Simulation summary

Within HSE06, a neutral Ga interstitial in GaAl5As4Sb2 in No. 3 (24 atoms per supercell) is found to have a calculated widest DOS gap near the Fermi level E_F of 0.616 eV and a calculated HOMO-LUMO gap of 0.000 eV.
Within HSE06, a Fe atom occupying an In lattice site (site 5 of 6) in In8P5As3 in No. 8 (1 of 16 replaced) (remark: doubtful) is found to have a calculated widest DOS gap near the Fermi level E_F of 0.620 eV.
Within HSE06, a neutral vacancy on the O sublattice in RbLuO2 in No. 194 (32 atoms per supercell) is found to have a calculated widest DOS gap near the Fermi level E_F of 3.140 eV and a calculated HOMO-LUMO gap of 1.519 eV.
Within r²SCAN+D3(BJ)-ATM, Cd4Se3Te in No. 6 is found to have a calculated widest DOS gap near the Fermi level E_F of 0.826 eV and a calculated HOMO-LUMO gap of 0.826 eV.
In substituting for Si in petedunnite (CaZnSi2O6) in C2/c (1 in 8) was studied in HSE06, where its calculated widest DOS gap near the Fermi level E_F equals 3.364 eV, its calculated HOMO-LUMO gap equals 1.939 eV, its net spin magnetisation per cell equals 1 μ_B and its largest single-site spin moment (m_max) equals 0.812 μ_B.
Within HSE06, Cs2BaCd2Te4 in No. 2 is found to have a calculated widest DOS gap near the Fermi level E_F of 2.222 eV and a calculated HOMO-LUMO gap of 2.222 eV.
A neutral vacancy on the Al sublattice (site 2 of 4) in ScAl2N3 in No. 156 (48 atoms per supercell) was studied in optB86b-vdW (remark: doubtful: the moment doesn't fit the electron count, so bands are partly filled on this k-mesh), where its calculated widest DOS gap near the Fermi level E_F equals 2.055 eV and its calculated HOMO-LUMO gap equals 0.000 eV.
Within HSE06, P substituting for As (next to 4 Ga) in InGaAsSb in P-4m2 (1 in 8) is found to have a calculated widest DOS gap near the Fermi level E_F of 0.268 eV and a calculated HOMO-LUMO gap of 0.268 eV.